First-principles data

[optB88-vdW//rev-vdW-DF2] HCHO adsorbed on Ir(111) precovered with 2.5 Me-amd per nm², 1.61 nm² cell, Me-amd: N,N'-dimethylacetamidinate (remark: the same calculation in rev-vdW-DF2 missed its lab check on clean surfaces): adsorption energy (negative if bound) = -1.12 eV
[rev-vdW-DF2] H₂ on Mo(110) with 1.8 preadsorbed CH₂CHCHCH₂ per nm², 1.12 nm² cell (remark: this method missed its lab check on clean surfaces; the layer has a lower arrangement that the search missed): adsorption energy (negative if bound) = -0.49 eV